Calculated properties

DFT (PBEsol) gives rhombohedral TlAg<sub>2</sub>NaCl<sub>6</sub> (R3) a calculated smallest direct gap of 0.528 eV. r2SCAN meta-GGA gives rhombohedral AlIn<sub>2</sub>Sc<sub>2</sub>N<sub>5</sub> (R3m) (remark: without LO-TO splitting) a highest zone-center phonon frequency of 679 cm-1. DFT-LDA predicts that YNi2GeAs (I4mm) has a calculated band gap of 0.00 eV. DSH gives MgCdZn2Se4 (R3m) (on the lattice of MgCdZn2S4) a calculated band gap of 3.15 eV. r2SCAN meta-GGA gives triclinic Bi<sub>5</sub>SbO<sub>8</sub>S (P1) a formation energy of -1.19 eV/atom. HSE06 hybrid DFT gives tetragonal PtHfGe<sub>2</sub> (P4/nmm) (on the lattice of HfCoGe2) a calculated band gap of 0.00 eV. rSCAN predicts that monoclinic Ga<sub>2</sub>S<sub>2</sub>Se (Cc) (-1% biaxial strain in the (001) plane) has a volume of 22.9 Å³/atom. MACE-MPA-0 (machine-learned potential) gives SrNiCuGa (R3m) an elastic constant C44 of 12.63 GPa, a Poisson's ratio (Hill average) of 0.284, a longitudinal speed of sound in a polycrystal of 3.883 km/s, a transverse speed of sound in a polycrystal of 2.131 km/s and an elastic Debye temperature of 256.6 K. B3LYP gives monoclinic Sn<sub>2</sub>Sb<sub>2</sub>Se<sub>5</sub> (Cm) a volume of 33.6 Å³/atom. DFT (PBEsol) gives orthorhombic AlGaB<sub>2</sub>Sb<sub>4</sub> (Amm2) (remark: without LO-TO splitting) a highest zone-center phonon frequency of 519 cm-1. DFT (PBEsol) predicts that monoclinic Co<sub>6</sub>RuFe<sub>2</sub>La<sub>3</sub> (C2/m) (remark: doubtful: it relaxed to a cell whose proportions differ from the given one's by over 8%) has a volume of 17.3 Å³/atom. r2SCAN+SOC predicts that rhombohedral Ag<sub>6</sub>Ca<sub>3</sub>SrGe<sub>2</sub> (R3m) has a formation energy of -0.29 eV/atom. SevenNet-0 (machine-learned potential) gives tetragonal InAu<sub>5</sub>F<sub>8</sub> (I-4) (on the lattice of Ag5InF8) (remark: without LO-TO splitting) a highest zone-center phonon frequency of 424 cm-1. DFT-LDA predicts that tetragonal Al<sub>3</sub>LaMg<sub>4</sub> (P4/mmm) has a density of states within about 0.2 eV of the Fermi level of 0.388 states/eV per atom. DFT (PBEsol) predicts that HfRuRhGa (F-43m) (+4.5% biaxial strain in the (001) plane, other dimensions held) has a lowest optical phonon at the zone centre (negative if imaginary) of 136.7 cm⁻¹. DFT-LDA gives tetragonal GaCdPt<sub>2</sub> (P4/mmm) a formation energy of -0.50 eV/atom.